compound, space group, case, functional, remark, result
NiPdAu₂In₈, I4/mmm, -, MACE-MPA-0 (machine-learned potential), -, volume 23.0 Å3/atom
Ir2InGa, P4/mmm, -, r2SCAN meta-GGA, -, "density of electronic states g(E) within roughly 0.2 eV on either side of the Fermi level 0.308 states/eV per atom; mean magnitude of the group velocity on the Fermi surface 7.824 10⁵ m/s; unscreened plasma energy averaged over polarisation directions 6.239 eV; ab-plane unscreened plasma frequency 5.851 eV; bare c-axis plasma frequency ωp,c 6.949 eV; ρ × λ (directional average) 11.81 10⁻¹⁶ Ω m²"
LuCuGa, P6₃/mmc, -, DFT (PBEsol), -, lowest zone-center optical phonon frequency (negative if imaginary) 65.36 cm-1
Al₃InSb₂Bi₂, Fmm2, -, HSE06 hybrid DFT, -, calculated bandgap 0.68 eV
NiCN₂, R3̄m, under biaxial strain of -4.5% in the (0001) plane, HSE06 hybrid DFT, -, unit-cell parameter a 3.030 Å; c-axis length 14.11 Å; calculated density 4.383 g cm⁻³; average nearest-neighbor distance ⟨dNN⟩ 1.434 Å; distance from nickel to the closest atom in its first coordination shell 2.085 Å; maximum first-shell bond length around nickel 2.085 Å
Ba₂TlAlO₅, Imma, -, DFT (PBEsol), -, lowest zone-center optical phonon frequency (negative if imaginary) -182.7 cm-1
NaLi₃ZrSe₄, P4̄3m, -, HSE06 hybrid DFT, -, calculated minimum direct band gap 4.013 eV
LuTi₂Ga₄, I4/mmm, uniaxially strained by +1.2% along [001], PET-OMAD-S (machine-learned potential), -, E(ε) − E(0) 0.668 meV/atom; uniaxial stress (tension positive) 1.090 GPa
Ni4PtAl5, P4/mmm, -, MACE-MPA-0 (machine-learned potential), without LO-TO splitting, ω_max(Γ) 339 cm-1
Sr₃Be₃SbAs₂H₃, R3, -, HISS+SOC, -, average electron effective mass 0.47 mₑ
InAl5As3Sb3, P3m1, -, r2SCAN meta-GGA, -, volume 27.0 Å3/atom
Ca₂Au₂PSb, P3m1, at 3 GPa, r2SCAN meta-GGA, -, unit-cell parameter a 4.439 Å; c-axis length 7.775 Å; calculated density 7.843 g cm⁻³; average nearest-neighbor distance ⟨dNN⟩ 2.757 Å; distance from phosphorus to the closest atom in its first coordination shell 2.570 Å; maximum first-shell bond length around phosphorus 2.570 Å